Task: estimate the PBEsol (partly with r2SCAN force constants) + T-matrix and Boltzmann transport result for Al at the C position in 4H-carborundum (4H host, Al at a hexagonal C site (off-site relaxed, interstitial + vacancy-like), charge +3, 2 unpaired electrons, without free-carrier scattering, averaged over all directions) (remark: the same calculation in r2SCAN missed its lab check on dopants that give free carriers; the defect's scattering is probably a little low; leaves out scattering by the defect's spin or reorientation; from a small supercell, whose images affect the defect strongly).
Answer: critical defect density nc for a 10% loss of lattice thermal conductivity (LTC) at 300 K 1.2e+18 per cm³ and critical defect density nc for a 50% loss of lattice thermal conductivity (LTC) at 300 K 2.2e+19 per cm³

Task: estimate the r2SCAN + T-matrix and Boltzmann transport result for Fe at an interstitial site in α-aluminum(III) oxide (neutral defect with 2 unpaired electrons, directionally averaged) (remark: this method missed its lab check; leaves out scattering by the defect's spin or reorientation; may not be converged in the phonon mesh).
Answer: critical defect density nc for a 10% loss of lattice thermal conductivity (LTC) at 300 K 1.5e+19 per cm³ and critical defect density nc for a 50% loss of lattice thermal conductivity (LTC) at 300 K 2.4e+20 per cm³